| formula | symmetry | theory | formation energy [eV per atom] |
|---|---|---|---|
| Rb4HCl3 | Pm-3m | PET-OMAD-S (machine-learned potential) | -1.52 |
| Hf2 La2 O7 | C2/m, No. 12 | DFT-PBEsol | -3.45 |
| Br1 Cs2 Hg1 | Cmcm, No. 63 | DFT-PBEsol | -1.04 |
| LaInAl | P63/mmc | rVV10 | -0.44 |
| MgCd2AsClI2 | Pm | DFT-HSE06 | -0.85 |
| Bi1 Cl6 Rh1 | C2, No. 5 | rVV10 | -0.98 |
| Al1 Cd2 O2 P1 | Cmc21, No. 36 | MACE-MPA-0 (machine-learned potential) | -1.22 |
| Al1 Ga1 Se5 | I-4, No. 82 | vdW-DF-C09 | -0.50 |
| As2 P1 Sc6 Se3 | C2/m, No. 12 | DFT (LDA) | -1.66 |
| InAl2P3 | Cc | DFT-r2SCAN | -0.62 |
| S2 Sn1 Zn1 | P-3m1, No. 164 | PET-MAD-S 1.6 (machine-learned potential) | -0.48 |
| Ge2 Sr1 Zn2 | P-3m1, No. 164 | SG4 | -0.19 |